Computed values

the Boltzmann equation for a metal (on r2SCAN's electron-phonon coupling, with PBEsol's spin-orbit correction) predicts that Y₃P₂Te (P3̄m1) (spin-orbit: if heavy) has a resistivity due to electron-phonon scattering at room temperature of 18.79 μΩ·cm, a r2SCAN electron-phonon resistivity at room temperature in the lowest-resistivity direction, including any SOC correction of 13.94 μΩ·cm, a ratio of worst-direction to best-direction resistivity in r2SCAN, after any SOC correction of 4.44, an electron λ_mfp (300 K, r2SCAN, any SOC correction applied) of 16.3 nm, an electron Drude lifetime τD at room temperature from r2SCAN, with spin–orbit correction if any of 22.7 fs and a r2SCAN resistivity of a square wire of width 8 nm at room temperature, including any spin-orbit correction of 37.3 μΩ·cm.